With DFT (r2SCAN), we obtain for Li6Nd(BO3)3 [P21/c] (remark: 4f levels left out) an E_above_hull of 6 meV atom⁻¹ and a theoretical density of 3.08 g cm⁻³.

With DFT (r2SCAN), we obtain for La4Pt2Ga5 [P2/m] a Ga–Ga nearest-neighbor distance of 2.67 Å, a nearest-neighbour bond length d(Pt–Ga) of 2.70 Å and a nearest-neighbour bond length d(La–Pt) of 2.99 Å.

With DFT (r2SCAN), we obtain for In$_{6}$Mg$_{5}$ [P$\bar{1}$, triclinic] an unscreened free-electron (Drude) plasma energy of 7.87 eV, a smallest principal value of unscreened ħω_p of 7.24 eV, a lowest volume plasmon energy E$_{p}$ of 11.38 eV, a LSPR quality factor −ε′/ε″ (λ = 633 nm) of 0.91, a solar absorptance of an opaque sample of 19 % and a VLT (10 nm film) of 17 %.

With r²SCAN+rVV10, we obtain for Pu2TeCl2 [R-3m] a maximum local spin magnetic moment μ$_{spin}$ within a sphere of 5.24 Bohr magnetons.

Calculations on Au$_{8}$Ge$_{2}$Bi [C2/m, monoclinic] with DFT (r2SCAN) yield an avg. Bader vol. (Au) of 21.0 Å³, an avg. Bader vol. (Ge) of 15.0 Å³ and an avg. Bader vol. (Bi) of 23.7 Å³.

With r²SCAN+U+rVV10, we obtain for CoTlRbI$_{4}$ [P2$_{1}$/m, monoclinic] a nearest-neighbour bond length d(Co–I) of 2.59 Å, a nearest-neighbour bond length d(Tl–I) of 3.52 Å and a nearest-neighbour bond length d(Rb–I) of 3.56 Å.

With hybrid DFT (HSE06), we obtain for K2Y4Cu4Se9 [C2/m] a calculated smallest valence-to-conduction band separation at the same k-point of 1.80 eV and a calculated band gap with SOC of 1.55 eV.

With DFT (r2SCAN), we obtain for NiRh2InC [P4/mmm] an unscreened free-electron (Drude) plasma energy of 3.40 eV, a smallest principal value of unscreened ħω_p of 3.26 eV, a lowest volume plasmon energy E$_{p}$ of 15.27 eV, a solar absorptance of an opaque sample of 48 %, a VLT (10 nm film) of 29 % and a bandwidth of hyperbolic dispersion of 0.00 eV.

Calculations on CaLiN [Pnma, orthorhombic] with r²SCAN shifted to the HSE06 gap yield a refractive index n along [100] at λ = 589 nm of 2.49, a n$_{b}$(589 nm) of 2.39 and a RI at 589 nm (along c) of 2.42.

Calculations on RhTiSi [P2$_{1}$/m, monoclinic] with DFT (r2SCAN) yield a 400–700 nm absorption cross section per volume of a sphere in water in the small-particle limit of 13 μm²/μm³ and a 700–1350 nm absorption cross section per volume of a sphere in water in the small-particle limit of 3.9 μm²/μm³.

Calculations on Sc$_{7}$GeS$_{5}$ [Cmcm, orthorhombic] with DFT (r2SCAN) yield an average partial charge on scandium by Bader partitioning of 1.50 e, an average partial charge on germanium by Bader partitioning of -2.27 e and an average partial charge on sulfur by Bader partitioning of -1.65 e.

With DFT (r2SCAN), we obtain for Al$_{11}$IrLa [C2/m, monoclinic] a density of states at the Fermi level of 0.37 per eV per atom.